First-principles data

Mn2NiPt9 (No. 164) by PET-OMat-S (machine-learned potential) → lowest zone-center optical phonon frequency (negative if imaginary) 64.79 1/cm
BaHBr2 (No. 10) by DD-r2SCANH → calculated band gap 7.2 eV
K2LiIrH6 (No. 164) by PBEsol → mean atomic volume 14 A^3/atom
AgGa3As2Te2 (P-4m2) by HSE06 → density 5.614 g/cc, average distance from each atom to its closest neighbor 2.559 Å, lattice constant a 4.145 Å, lattice constant c 12.43 Å, average distance from the Ag site to its 4 nearest neighbors 2.776 Å